r²SCAN + transition-state theory with a kT/h prefactor run on an O vacancy near the interface of amorphous Al2O3 on amorphous InGa3Zn2O8, 1.1 Å into the amorphous InGa3Zn2O8 from interface 1, total charge +1, reaction: H in the O vacancy → the vacancy + H on a nearby anion (remark: one path at one site in one model; not checked against measurements) finished: lg(k_f/s⁻¹), ZPE-corrected, at 125 °C = -2.7, lg(k_f/s⁻¹), ZPE-corrected, at 400 °C = 3.9, common logarithm of the zero-point-corrected back-reaction rate in s⁻¹ at 125 °C = 6.4, common logarithm of the zero-point-corrected back-reaction rate in s⁻¹ at 400 °C = 9.3
r²SCAN+rVV10 run on Ru_4 cluster on the clean wurtzite ZnO(10-10) surface, minimum-energy configuration found, non-reacted with the surface (remark: this method missed its lab check; its magnetic state differs between methods) finished: formation energy per atom with respect to bulk metal = 2.70 eV, binding energy per atom relative to free atoms (positive = bound) = 3.97 eV
r²SCAN+rVV10 run on t-ZrO2 (101) slab in vacuum (P42/nmc, 6 cation layers), indexed on a 3.6 × 3.6 × 5.2 Å cell, bare, doped with 1 Si for Zr per 45 Å² cell, dopants in the middle layers (remark: not checked against measurements) finished: mean effective coordination number (ECoN) of Si = 4.0, mean Si–ligand bond length = 1.687 Å, average Bader charge of Si = 3.20 e, mean per-bond change in bond vector at large distances from the dopants = 0.11 Å
DFT (LDA) run on polar Pca2₁ phase of Hf0.5Zr0.5O2 with 6.25 cat.% Ga and compensating vacancies on 1.56% of O sites, -2% biaxially strained (001) film, disorder represented by a single Hf15Zr15Ga2O63 SQS, concerted polarization flip along the tetragonal pathway (remark: not checked against measurements) finished: polarization switching barrier = 52.9 meV per formula unit, energy offset of the reversed-polarization state from the starting state, without dopant migration = 40.0 meV per formula unit, P_sp (half the switching charge along c) = 53.7 μC cm⁻²
r²SCAN+rVV10 run on hydroxylated monoclinic HfO2 (-111) facet with 2.3 terminal OH and 2.3 μ-OH groups per nm², C atom (bonded to H, O and C) of intact adsorbed benzaldehyde, adsorbed at a surface density of 0.76 × 10¹⁴ per cm² finished: length of the C–H bond = 1.10 Å, length of the C–O bond = 1.23 Å, bond length d(C-C) = 1.45 Å, height relative to the topmost heavy atom of the surface before adsorption = 1.5 Å
DD-PBE0 + transition-state theory with r²SCAN prefactors run on an O vacancy in amorphous Ga2O3, mean over sites (remark: a learned potential made the glass; not checked against measurements; in r2SCAN it would probably ionise first at most sites; a larger cell would probably lower r2SCAN's barrier at most sites) finished: log₁₀ Γ_v (Γ_v in s⁻¹), minimum-barrier vacancy hop, charge 0, T = 100 °C = -13.8, log₁₀ Γ_v (Γ_v in s⁻¹), minimum-barrier vacancy hop, charge 0, T = 250 °C = -5.9, log₁₀ Γ_v (Γ_v in s⁻¹), minimum-barrier vacancy hop, charge 0, T = 400 °C = -1.5
r²SCAN+rVV10 run on one Mn atom on free-standing monolayer 1T-TiS2 with one S vacancy in the upper face (remark: this method missed its lab check) finished: penetration transition-state energy vs. free atom = -1.32 eV, energy relative to bulk Mn at the transition state for passing through = 2.13 eV, relative energy of the pass-through transition state (zero: adatom on pristine sheet) = 2.23 eV
HSEsol run on cubic magnesium monoxide (space group Fm-3m), Mg-site Co (Co_Mg), energetically preferred configuration in each charge state (remark: not checked against measurements) finished: relaxation volume of the defect with charge 0 = 0.4 Å^3
RPBE//rev-vdW-DF2 run on reaction C2H4* → 2 CH2* on Ni-terminated δ-Ni2Si(100) (axes b < a < c) (remark: not checked against measurements) finished: Δ_rE for separately adsorbed species = 1.13 eV
LAK + Boltzmann transport with a constant mean free path run on tetragonal Sr-Pd-Bi compound SrPd2Bi2 (space group P4/nmm), r2SCAN-relaxed structure (remark: the same calculation in r2SCAN missed its lab check; without dispersion, so weakly bound layers or chains may lie too far apart; a component's sign depends on the scattering that is assumed; so anisotropic that a polycrystal's value can lie far from the mean) finished: ordinary low-field Hall coefficient R_H for B ∥ a at 295 K (negative for electrons) = 3.40 ×10⁻¹⁰ m³/C, ordinary Hall coefficient R_0 in the low-field limit (T = 295 K, H ∥ c, negative for electrons) = 1.02 ×10⁻¹⁰ m³/C, ordinary R_H at 295 K (low-field limit, directional average, negative if electron-like) = 2.61 ×10⁻¹⁰ m³/C
harmonic transition-state theory on RPBE//rev-vdW-DF2 run on breakdown of CH3N(CH)CH already adsorbed on nickel (111) into CH3NCH* and CH* finished: decadic logarithm of the forward rate coefficient in s⁻¹ at 200 °C = 5.7, decadic logarithm of the forward rate coefficient in s⁻¹ at 300 °C = 6.9, decadic logarithm of the forward rate coefficient in s⁻¹ at 400 °C = 7.8, log10 of the site-normalized backward rate constant in s⁻¹ at unit coverages, 300 °C = 2.6
rev-vdW-DF2 run on As in place of one Rh atom in the top plane of the Rh(110) surface (remark: this method missed its lab check on pure metals) finished: E_form(As_Rh) with respect to AsH3(g) − 3/2 H2(g) and solid Rh = -2.96 eV, segregation energy ΔE_seg referenced to a like site 5.2 Å beneath the surface (negative values favour this site) = -2.01 eV
LAK on r²SCAN geometries run on In-Zn-O in the amorphous phase (In:Zn at. ratio 1:1), O atom (bonded to 4 Zn; 2.98 Å from the defect) at an O vacancy (charge +2; the missing O was bonded to 2 In and 2 Zn; nearest metals Zn at 2.3 Å, In at 2.5 Å, In at 2.7 Å, Zn at 3.1 Å and Zn at 3.2 Å) (remark: such values missed their lab check; a learned potential made the glass) finished: electric quadrupole coupling constant C_Q of the O-17 nucleus = -1.85 MHz
r²SCAN + harmonic transition-state theory on rescaled RPBE geometries and vibrations run on hexagonal cobalt metal (space group P6_3/mmc), interstitial N diffusion, ferromagnetic, in the fastest direction, within the (001) plane (remark: the same calculation in RPBE missed its lab check on diffusivities; this functional tends to overestimate metals' moments) finished: common logarithm of the diffusion constant in m² s⁻¹ at 100 °C = -24.6, common logarithm of the diffusion constant in m² s⁻¹ at 400 °C = -16.4, common logarithm of the diffusion constant in m² s⁻¹ at 800 °C = -12.6, diffusion E_a (local Arrhenius slope, 400 °C) = 1.36 eV, common logarithm of the diffusion frequency factor D₀ in m²/s at 400 °C = -6.2
hybrid DFT (HSE06) run on LiNbO3-type lithium metatantalate, F interstitial (F_i) (remark: the guest may have taken a host atom's site) finished: shortest F–Li bond length, q = +3 = 2.05 Å, shortest F–Li bond length, q = +2 = 2.07 Å, shortest F–Li bond length, q = +1 = 2.04 Å
ωB97M-V//ωB97X-D3(BJ) run on dissociative electron attachment to gas-phase SiF2ClBr yielding F⁻ and SiFClBr (remark: not checked against measurements) finished: 0 K thermochemical threshold energy = 3.37 eV
rev-vdW-DF2 with spin-orbit coupling run on a 4-layer stack of MoS2 in AbA BcB CaC AbA stacking, sites lettered from the bottom, anions in capitals, doped by two symmetric gates, carriers at 300 K, atoms held fixed (remark: not checked against measurements) finished: fractional carrier population of layer 3 from the bottom at an n-type doping of 1×10¹³ cm⁻² = 0.22, fractional carrier population of layer 4 from the bottom at an n-type doping of 1×10¹³ cm⁻² = 0.07, fractional carrier population of layer 1 from the bottom at an n-type doping of 3×10¹³ cm⁻² = 0.34, fractional carrier population of layer 2 from the bottom at an n-type doping of 3×10¹³ cm⁻² = 0.29, fractional carrier population of layer 3 from the bottom at an n-type doping of 3×10¹³ cm⁻² = 0.23, fractional carrier population of layer 4 from the bottom at an n-type doping of 3×10¹³ cm⁻² = 0.15
RPBE on r²SCAN+rVV10 geometries run on one Ga atom on a free-standing octahedral (1T) ZrS2 monolayer missing one S atom from its upper face (remark: not checked against measurements) finished: out-of-plane diffusion barrier across the sheet from the top side, from the landing site = 2.28 eV, penetration barrier from below, relative to the landing site = 2.40 eV
rev-vdW-DF2//r²SCAN+rVV10 run on fluorinated monoclinic ZrO2(-111), with 18.0 F per nm², reaction Zr* + 4 F* + 4 HNMe2(g) → Zr vacancy + Zr(NMe2)4(g) + 4 HF(g) at a top Zr atom (originally bonded to already come out onto the surface, 6.4 Å from its site, and has 6 F), in a rebuilt form of the surface, 1.33 nm² cell (remark: r2SCAN+rVV10 missed its lab check on which materials etch; the surface has many rebuilt forms, and lower ones may exist; the surface is metastable, as it has a lower form) finished: overall reaction energy per removed atom = 6.72 eV
PBEsol ΔSCF on HSE06 geometries run on HfO2/SiO2/Si0.75Ge0.25(001) (channel strained to Si), O atom (bonded to 2 Si at 1.59 to 1.67 Å with an angle of 138°; 3.4 Å from the defect's centre; 0.8 Å into the amorphous SiO2 from the Si0.75Ge0.25/SiO2 interface at the channel's lower face) at a Si dangling bond (backed by two Ge and one Si) (charge -1; 0.3 Å into the Si0.75Ge0.25 from the Si0.75Ge0.25/SiO2 interface at the channel's lower face) in a stack (remark: atoms' shifts narrowly missed their lab check; one small model of the interface; the alloy is an ordered stand-in) finished: O 1s core-level shift relative to the same atom in the defect-free structure = -0.41 eV, O 1s core-level shift in the initial-state approximation, with respect to the same atom in the absence of the defect = -0.38 eV, O 1s chemical shift due to final-state effects, relative to the same atom in the defect-free system = -0.03 eV
rev-vdW-DF2 run on Ta in place of one Cu atom 4.1 Å below the Cu(111) surface (remark: this method missed its lab check on pure metals) finished: substitution energy of Ta for Cu relative to bulk Ta and bulk Cu = 1.20 eV
r²SCAN ΔSCF on r²SCAN+rVV10 geometries run on Si(100)-(2×1):Cl with Cl–Si–Si–Cl dimers, F atom (bonded to Hf; F-Hf 1.88 Å; one of 3 alike) of intact adsorbed HfF4, adsorbed at a surface density of 0.85 × 10¹⁴ per cm² (remark: its lab check passed, but had no case like this; at best metastable, as a reacted form is lower) finished: F 1s BE (vs. E_vac of the adsorbate-free surface, one-point calibration to experiment) = 690.45 eV
RPBE on r²SCAN+rVV10 geometries run on a shorted capacitor of tetragonal (P4mm) BaTiO3 (001) between Ir-ended IrAl(001) electrodes, 16 cation planes thick, ending in TiO2 below and BaO above, CsCl-type IrAl strained to fit the film, abrupt single-domain model (remark: not checked against measurements; the electrode is strained by up to 6.2%) finished: energy per unit area for upward polarization relative to downward = -1.15 J m-2
rev-vdW-DF2 run on MoF2(ads) on C-precovered Mo(110) with an C areal density of 10.7 × 10^14 cm⁻², 1.12 nm² of surface per periodic cell (remark: the surface itself rearranges; the layer rearranges into a higher form than its reference, and a lower one may exist; the layer has a lower arrangement that the search missed; may include a further rebuilding of the surface) finished: Bader charge on the adsorbate (net) = -0.27 e, work function shift upon adsorption = -0.32 eV, highest-frequency harmonic mode of the adsorbate = 426 cm-1
PBEsol (partly with r²SCAN force constants) + T-matrix and Boltzmann transport run on cubic carbon (space group Fd-3m), H on a lattice site (H_C), neutral, off-center H, 1 unpaired electron (remark: the same calculation in r2SCAN missed its lab check; leaves out scattering by the defect's spin or reorientation; from a small supercell, whose images affect the defect strongly) finished: number density of defects degrading the 300 K lattice thermal conductivity by 10% = 1.4e+18 cm^-3, number density of defects degrading the 300 K lattice thermal conductivity by 50% = 1.8e+19 cm^-3
r²SCAN+rVV10 run on P substituting for Co at the coincidence interface of Si-terminated CoSi2(111) with two sheets of graphene, a single solute atom per 1.10 nm², 3:7 in-plane cell ratio, misoriented by 10.9°, graphene strained 0.1%/0.1% (remark: not checked against measurements; an idealized interface, with no sites tried inside the graphene) finished: E_seg at the most stable segregation site, relative to a substitutional site in bulk CoSi2 (negative if bound) = -1.39 eV
RPBE run on MoSi2-type Ti2Zn (space group I4/mmm) finished: unit-cell edge length a = 3.041 Å, cell parameter along the c axis = 10.927 Å; vs observed: a = 3.04, c = 10.7 Å (MoSi2 type)
DFT (r2SCAN) run on Σ3 (111)[1-10] symmetric tilt grain boundary in fluorite NiSi2 finished: closest Ni-Ni approach = 3.75 Å, closest Ni-Si approach = 2.23 Å, closest Si-Si approach = 2.40 Å
RPBE + defect scattering theory run on Al5W (space group P6322), off-center Cl on W's site (remark: not checked against measurements; only the initial slope, as a whole at.% may add far less) finished: isotropic average of the dilute-limit defect resistivity per at.% = 100 μΩ cm per at.%
ωB97M-V/SMD//B3LYP-D4 with no outer waters and a literature proton hydration energy run on aqueous half-reaction [Cu(C6H4O2)(H2O)2] + e⁻ ⇌ [Cu(C6H5O2)(OH)]⁻ + H2O, ligand, in any protonation state: catecholate (remark: this method missed its lab check; the method's mean absolute error on like measurements is 0.49 V; a ligand is largely a radical, so the oxidation state is only formal) finished: E° vs SHE = 0.37 V
DFT (r2SCAN) run on amorphous In-Ga oxide (In:Ga = 3:1), In atom (bonded to 5 O; 2.65 Å from the defect) at interstitial H (charge -1; as a hydroxyl; nearest metals In at 2.6 Å, In at 2.6 Å, In at 3.2 Å, Ga at 3.2 Å and In at 3.3 Å) (remark: such values missed their lab check, which had only other elements; a learned potential made the glass; it may ionize in a larger cell; metals trap two of the electrons, and in HSE06 such forms are almost never as stable as charge +1) finished: ¹¹⁵In quadrupolar coupling constant C_Q = 177 MHz, quadrupole asymmetry parameter η = 0.66
hybrid DFT (HSE06) run on wurtzite GaN (space group P63mc), Ge on Ga's site next to a vacancy of Ga, charge +1, spin 3/2, about C1 symmetry, nucleus: Ge with 4 N at 1.81 to 1.90 Å, part of the defect, 5.13 Å from the atom with the most spin (remark: the ground state is unsure) finished: nuclear quadrupole coupling constant C_Q of ⁷³Ge = 31.7 MHz, η = 0.20, Voronoi spin population of the atom = -0.001 electrons, integrated s spin density inside the atomic PAW sphere = -0.001 electrons, p contribution to the site's PAW-sphere spin magnetisation = -0.001 electrons, N_d↑ − N_d↓ in the atom's PAW sphere = 0.001 electrons